Formula	Case	Functional	Shortest bond length between an In atom of the adsorbate and an Pt atom of the surface [Å]	Shortest bond length between an C atom of the adsorbate and an Pt atom of the surface [Å]
InMe3 adsorbed on bare Pt(111)	coverage 0.94 per nm², reacted: split into InCH3 (on Pt) and 2 × CH3 (on Pt), 2 In-C bonds opened	r²SCAN+rVV10	2.62	2.05